Computed values

## BaCuBi3 (space group No. 31)
r2SCAN+rVV10 results
incompressibility: 49 GPa

## KCuSe (space group No. 63)
DFT-HSE06 results
theoretical direct gap E_g^dir: 2.62 eV
theoretical SOC-corrected band gap: 2.51 eV